According to DFT (r2SCAN), a (11-20)-oriented surface of Al<sub>3</sub>Cu (R-3m) (t<sub>film</sub> = 7.0 Å) (remark: doubtful: the k-mesh, or the interpolation on it, may be too coarse) has a density of states within about 0.2 eV of the Fermi energy of 0.320 states/eV per atom.
At the hybrid DFT (HSE06) level, the (101) surface of Pt4AgZn5 (P4/mmm) (8.4 Å film) shows a density of states within about 0.2 eV of the Fermi energy of 0.242 states/eV per atom.